Calculated properties

When PuBr3-type DyCl3(001) with a FeB-type TiB(101) overlayer is calculated with r2SCAN+rVV10, the minimum atom–atom distance between film and substrate is 2.36 Å and the interfacial dipole is -0.168 eV. When zircon TbVO4(100) with a rhombohedral Sb2Te2Se(0001) overlayer is calculated with r2SCAN+rVV10, the work per unit area to separate the interface into two free surfaces is 0.316 J m-2, the minimum atom–atom distance between film and substrate is 3.13 Å and the interfacial dipole is -0.163 eV. We ran a dielectric-dependent hybrid with spin–orbit coupling on Pb0.5Sr0.5TiO3/Sr0.5Pb0.5Zr0.5Ti0.5O3, coherently strained to (001)-oriented Sr0.5Pb0.5Zr0.25Ti0.75O3 (remark: this method failed a lab check: barrier for electrons) and found that its conduction band offset Ec(second layer) − Ec(first layer) is 0.649 eV. We ran r2SCAN+rVV10 with HSE06 band edges on a cubic ZnS(110)/orthorhombic YCuS2(100) junction and found that its valence band offset Ev(film) − Ev(substrate) is -0.570 eV and its conduction band offset Ec(film) − Ec(substrate) is 0.182 eV.